{"compound": "zinc cyanamide", "space_group": "R-3m, no. 166", "method": "rev-vdW-DF2", "E_f [eV/atom]": -0.05}
{"compound": "BaCu2O3", "space_group": "Cmmm, no. 65", "method": "GAM", "remark": "doubtful: it includes the strain energy of another functional's geometry", "E_f [eV/atom]": -0.99}
{"compound": "CdSnSSe", "space_group": "P63mc, no. 186", "method": "vdW-DF-cx", "remark": "doubtful: it includes the strain energy of another functional's geometry", "E_f [eV/atom]": -0.33}
{"compound": "In2BP2As", "space_group": "Cm, no. 8", "method": "HSE", "E_f [eV/atom]": -0.10}
{"compound": "C22I14", "space_group": "C2/m, no. 12", "method": "DFT-LDA", "remark": "doubtful: it includes the strain energy of another functional's geometry", "E_f [eV/atom]": 0.38}
{"compound": "Ti3NbCN3", "space_group": "Amm2, no. 38", "method": "GGA-PBEsol", "E_f [eV/atom]": -1.54}
{"compound": "NbMoCo", "space_group": "Cm, no. 8", "system": "Cm site ordering", "method": "DFT-LDA", "remark": "doubtful: it includes the strain energy of another functional's geometry", "E_f [eV/atom]": 0.08}
{"compound": "CaScAl4", "space_group": "Pmma, no. 51", "method": "GGA-PBEsol", "E_f [eV/atom]": -0.39}
{"compound": "FeRhCu", "space_group": "P4/nmm", "method": "r²SCAN", "remark": "doubtful: it includes the strain energy of another functional's geometry", "E_f [eV/atom]": 0.07}
{"compound": "Zn4SeSTe2", "space_group": "I-4, no. 82", "method": "r²SCAN", "E_f [eV/atom]": -0.71}
{"compound": "CdGaPTe", "space_group": "R3m, no. 160", "method": "PET-OMAD-S (machine-learned potential)", "E_f [eV/atom]": -0.23}
{"compound": "CsTcF6", "space_group": "R-3m, no. 166", "method": "DFT-LDA", "E_f [eV/atom]": -2.64}
{"compound": "SbICl6", "space_group": "P-421m, no. 113", "method": "rev-vdW-DF2", "E_f [eV/atom]": -0.61}
{"compound": "LaAg2GeSb", "space_group": "P4/nmm, no. 129", "method": "HSE", "remark": "doubtful: it includes the strain energy of another functional's geometry", "E_f [eV/atom]": -0.54}
{"compound": "HfTiNbN3", "space_group": "P3m1, no. 156", "method": "WC", "remark": "doubtful: it includes the strain energy of another functional's geometry", "E_f [eV/atom]": -1.89}
{"compound": "Ru2CoNiAl4", "space_group": "P4/mmm, no. 123", "method": "HSE", "remark": "doubtful: it includes the strain energy of another functional's geometry", "E_f [eV/atom]": -0.74}
{"compound": "EuC2", "space_group": "C2/c", "method": "HSE", "E_f [eV/atom]": -0.06, "measured": "EuC2 (phase not stated): formation enthalpy -15 kcal/mol (298 K)"}
{"compound": "AgAlSnTe4", "space_group": "I-4", "method": "MACE-MPA-0 (machine-learned potential)", "E_f [eV/atom]": -0.30}
{"compound": "Cs2NaVI6", "space_group": "P-3m1, no. 164", "method": "r²SCAN", "E_f [eV/atom]": -1.43}
{"compound": "TaAg3", "space_group": "Fm-3m", "method": "PET-OMAD-S (machine-learned potential)", "E_f [eV/atom]": 0.38}
{"compound": "TiMo5Al2", "space_group": "P-4m2, no. 115", "method": "vdW-DF2", "E_f [eV/atom]": -0.26}
{"compound": "In2SnP", "space_group": "P63/mmc, no. 194", "method": "HSE", "E_f [eV/atom]": 0.02}
{"compound": "PtCo2Ni2Si10", "space_group": "R3m, no. 160", "method": "r²SCAN", "E_f [eV/atom]": -0.41}
{"compound": "Cr2ZnN", "space_group": "P63/mmc, no. 194", "method": "r²SCAN", "E_f [eV/atom]": -0.11}
{"compound": "LiHfIrSn", "space_group": "F-43m, no. 216", "method": "RPA@r2SCAN", "remark": "doubtful: it includes the strain energy of another functional's geometry", "E_f [eV/atom]": -0.81}
{"compound": "H4GeNCl3", "space_group": "R3, no. 146", "method": "r²SCAN", "remark": "doubtful: it includes the strain energy of another functional's geometry", "E_f [eV/atom]": -0.74}
{"compound": "Hf7SiC2N2", "space_group": "Pmm2, no. 25", "method": "HSE", "remark": "doubtful: it includes the strain energy of another functional's geometry", "E_f [eV/atom]": -0.78}
{"compound": "Hf7AlC2N2", "space_group": "Pmm2, no. 25", "method": "r²SCAN", "E_f [eV/atom]": -0.94}
{"compound": "CoPd2NiGe8", "space_group": "C2", "method": "DFT-LDA", "remark": "doubtful: it includes the strain energy of another functional's geometry", "E_f [eV/atom]": -0.21}
{"compound": "hafnium germanate", "space_group": "I-4m2, no. 119", "method": "r²SCAN", "E_f [eV/atom]": -2.77}
{"compound": "Y4AsSb2Se", "space_group": "Imma, no. 74", "system": "Imma site ordering, fraction of unlike pairs = 62%", "method": "HSE", "remark": "doubtful: it includes the strain energy of another functional's geometry", "E_f [eV/atom]": -1.65}
{"compound": "HfIr5In4", "space_group": "P4/mmm, no. 123", "method": "GGA-PBEsol", "E_f [eV/atom]": -0.27}